formula; symmetry; system; method; remark; result
MnCo3B2; Fmm2, No. 42; -; hybrid DFT (HSE06); -; net moment 1.23 μB/atom
Au5Zn2Ga2; -; (001) film, about 10 Å thick (on the ordered crystal's own axes); BEEF-vdW; doubtful; density of states within about 0.2 eV of the Fermi level 0.270 states/eV per atom
Pt5In2; Cccm, No. 66; neutral interstitial oxygen atom, 28-atom cell, Pt-rich; DFT (r2SCAN); -; defect formation energy -0.36 eV
RuCo2NiPtAl5; Amm2, No. 38; -; DFT (r2SCAN); -; calculated band gap 0.00 eV
Ba3Cr2S6; R-3c, No. 167; lanthanum replacing barium, 1 in 12; AM05; "not the ground state; doubtful"; calculated widest gap near the Fermi level 0.202 eV
ordered AlTe0.5Se0.5; -; 2D form; HSE06@PBE; -; calculated band gap 2.55 eV
SrZnGe; P-6m2, No. 187; -; DFT (r2SCAN); -; "lattice constant a 4.288 Å; lattice constant c 4.646 Å; density 5.064 g/cm³; mean distance to the nearest neighbour 2.782 Å; mean distance from Ge to its 3 nearest neighbours 2.476 Å"
Ti4MoIr3(100) slab; I4/mmm, No. 139; 8.8 Å film; DFT (r2SCAN); -; density of states within about 0.2 eV of the Fermi level 0.626 states/eV per atom